First-principles data

Au/1H-MoTe₂ monolayer with one upper-face Te monovacancy (one Au atom, no substrate) was studied in r2SCAN+rVV10 (remark: not checked against measurements; from below, a trap on the path costs more to leave), where its activation energy for passing through the sheet from above, starting from the landing site equals 3.40 eV and its E_b(bottom→top) through the sheet, referenced to the landing site equals 0.86 eV. An aluminum vacancy (V_Al) in cubic Al [Fm3̄m, #225] was studied in r2SCAN + transition-state theory with r2SCAN vibrations (remark: this method missed its lab check on diffusion in compounds, but not in pure metals), where its log10(D_defect / cm² s⁻¹) at 300 °C equals -8.2. Within transition-state theory with Eckart tunneling on r2SCAN-D4//ωB97X-D3(BJ), the gas-phase reaction Si(OCH3)3(CH2CH2CH3) + Si(OH)(OSiH3)3 → Si(OCH3)2(CH2CH2CH3)(OSi(OSiH3)3) + CH3OH (second reactant: a molecular model of a lone silanol; surface modeled: silica) (remark: not checked against measurements) is found to have a log10(k_∞/cm³ molecule⁻¹ s⁻¹) at 100 °C of -26.3, a log10(k_∞/cm³ molecule⁻¹ s⁻¹) at 200 °C of -24.7, a log10(k_∞/cm³ molecule⁻¹ s⁻¹) at 300 °C of -23.7 and a log10(k_∞/cm³ molecule⁻¹ s⁻¹) at 400 °C of -22.9. an O vacancy near the interface of amorphous HfO2 on amorphous In2O3 (0.3 Å into the amorphous In2O3 from interface 2, total charge +1, reaction: H in the O vacancy → the vacancy + H on a nearby anion) was studied in HISS + transition-state theory with a kT/h prefactor (remark: one path at one site in one model; not checked against measurements), where its log10(k_f/s⁻¹) with zero-point energy correction at 125 °C equals -9.1 and its log10(k_f/s⁻¹) with zero-point energy correction at 400 °C equals 0.1. Sm-doped monoclinic Hf₀.₅Zr₀.₅O₂ (P21/c) with Sm on 12.5% of cation sites and charge-compensating vacancies on 3.12% of O sites (fully relaxed Hf₁₄Zr₁₄Sm₄O₆₂ supercell, one special quasi-random structure) was studied in DFT-LDA, where its orientationally averaged static dielectric constant, clamped cell equals 18.4, its smallest principal component of the clamped static dielectric tensor equals 15.7, its intermediate principal low-frequency dielectric constant at constant strain, ionic plus electronic equals 18.9 and its largest principal static dielectric constant at fixed strain equals 20.5. Within HSE06 hybrid DFT, V_O with added F near the a-Al₂O₃/a-InGaZnO₄ interface (in the amorphous Al₂O₃, 1.4 Å away from interface 2) (remark: one site in one model; a nearby site is lower; a lower state of another sort isn't counted; a lower structure may be missing; not checked against measurements) is found to have an energy released on binding a free F atom, with the Fermi level at the valence-band maximum of amorphous InGaZnO₄ of 2.89 eV, a dissociation energy for release of a free F atom, E_F at midgap of a-InGaZnO₄ of 4.21 eV and a detachment energy of fluorine as a free atom when the Fermi level lies at the conduction band edge of amorphous InGaZnO₄ of 5.52 eV. the gas-phase reaction LaCl2(NEt2) → LaCl2 + NEt2 was studied in a collision-limit estimate on ωB97M(2)//PBE0-D3(BJ) (remark: not checked against measurements), where its log10 of an upper bound on the high-pressure rate constant in s⁻¹ at 200 °C equals -21.8, its log10 of an upper bound on the high-pressure rate constant in s⁻¹ at 300 °C equals -14.7 and its log10 of an upper bound on the high-pressure rate constant in s⁻¹ at 400 °C equals -9.7. A substitutional boron impurity at the indium site (B_In) in ZB InAs (neutral charge state, defect density 1×10²⁰ cm⁻³) was studied in HSE06 (partly with r2SCAN force constants) + T-matrix and Boltzmann transport (remark: the same calculation in r2SCAN missed its lab check), where its mode-averaged phonon-defect scattering rate at 0.5 THz with only the interatomic force constants (IFCs) perturbed equals 0.061 ns⁻¹, its mode-averaged phonon-defect scattering rate at 1 THz with only the interatomic force constants (IFCs) perturbed equals 1.8 ns⁻¹, its mode-averaged phonon-defect scattering rate at 1.5 THz with only the interatomic force constants (IFCs) perturbed equals 23 ns⁻¹ and its mode-averaged phonon-defect scattering rate at 2 THz with only the interatomic force constants (IFCs) perturbed equals 68 ns⁻¹. Within r2SCAN+rVV10, the reaction O-H* + Hf(NO3)4 → O-Hf(NO3)3* + HNO3 on OH-terminated amorphous Al₂O₃ (7.2 OH nm⁻²) (A = 1.11 nm² per cell) (remark: this method missed its lab check on barriers; includes a surface proton's move; one patch of a glass that a learned potential made; other bonds change too; the slab has a lower form) is found to have a transition-state energy relative to the adsorbed state of 1.10 eV. Within r2SCAN with spin–orbit coupling + Boltzmann transport with a constant mean free path, rhombohedral Bi₃Se₄ [R3̄m, #166] (at the r2SCAN equilibrium geometry) (remark: not checked against measurements; without dispersion, so weakly bound layers or chains may lie too far apart) is found to have a transverse orbital magnetoresistance Δρ/ρ at Bλ = 100 T nm (averaged over three axes) of 1.2 %, a transverse orbital magnetoresistance Δρ/ρ at Bλ = 1000 T nm (averaged over three axes) of 41 %, an orbital Δρ_∥/ρ_0 averaged over three axes at Bℓ = 100 T·nm of 0.71 % and an orbital Δρ_∥/ρ_0 averaged over three axes at Bℓ = 1000 T·nm of 20 %. Within r2SCAN+rVV10, a regular In-O bond near the interface of amorphous Al₂O₃ on bixbyite In₂O₃(001) (0.3 Å into the amorphous Al2O3 from interface 1, total charge 0, reaction: In-O + H2 → In-H + H-O) (remark: one path at one site in one model; the bonds that change differ from those named; not checked against measurements) is found to have an initial-state energy relative to the isolated neutral site and gas-phase H₂ of 0.92 eV and a transition-state energy, E_TS, with the bare neutral site and H₂ in the gas phase as the energy zero of 1.15 eV. Within ωB97M-V//ωB97X-D3(BJ), the gas-phase dissociative ionization e⁻ + AsH2(SMe) → AsH2 + SMe⁺ + 2 e⁻ (remark: not checked against measurements) is found to have a reaction threshold energy from thermochemistry at 0 K of 11.62 eV. An O atom (bonded to 4 In at 2.08 to 2.27 Å) in amorphous indium-zinc oxide (5:1 In:Zn) (non-defective cell, melt-quench realization 1) was studied in HSE06 on r2SCAN geometries (remark: such values missed their lab check; a learned potential made the glass), where its ¹⁷O NMR quadrupolar coupling parameter C_Q equals 2.91 MHz. the reaction CH2C(O)CHCCHC* → CCHCCHCO* + CH2* on Rh(111) was studied in harmonic transition-state theory on optB88-vdW//rev-vdW-DF2 (remark: the same calculation in rev-vdW-DF2 missed its lab check on barriers), where its lg(k_fwd/s⁻¹) at 200 °C equals 2.0, its lg(k_fwd/s⁻¹) at 300 °C equals 4.0, its lg(k_fwd/s⁻¹) at 400 °C equals 5.5 and its log10 of the reverse rate constant in s⁻¹ at 300 °C, per site at unit coverages equals 5.3. N on O's site next to a vacancy of O in monoclinic HfO2 [P21/c] (in its lowest form at each charge) was studied in HSE06 hybrid DFT (remark: not checked against measurements), where its trace of the relaxation volume tensor for q = +1, E_F at the VBM equals 0.6 Å³, its relaxation volume of the defect with charge +1, electron chemical potential at the CBM equals 0.6 Å³, its dE_f/dε_∥ ((001) biaxial strain, tension positive, charge state +1, E_F = E_VBM) equals 19 meV/% and its dE^f/dε under [100] uniaxial tension, charge state +1, E_F = E_V equals 16 meV/%. Within r2SCAN+rVV10, the reaction Si-CH3 + HCl → Si-Cl + CH4 of one molecule with one Si-CH3 bond in methylated silica glass (SiCOH) with equal numbers of methyl groups and Si atoms (simulation cell Si₂₂C₂₂O₃₃H₆₆) (product state for one representative 1.84 Å Si–C bond, attacked Si initially coordinated by 3 O and 1 C, leaving C by 3 H and 1 Si at 111°, 111° and 111° to that bond) (remark: the glass is a bond-switching model) is found to have a Bader charge on Si at the site of attack of 3.19 e and a Bader charge on the Cl atom of the molecule of -0.77 e.